Task: estimate the MACE-MPA-0 (machine-learned potential) result for Ag3TlBi2O6 (C2/m) (remark: doubtful: the cell and its end members may not have kept one structure).
Answer: energy relative to the composition-weighted average of AgTlO₂ and AgBiO₂ in their R3̄m forms -11.93 meV per atom

Task: estimate the HSE06 result for Ag₃Tl₂BiO₆ (C2/m) (remark: doubtful: the cell and its end members may not have kept one structure).
Answer: energy relative to the composition-weighted average of AgTlO₂ and AgBiO₂ in their R3̄m forms -21.51 meV per atom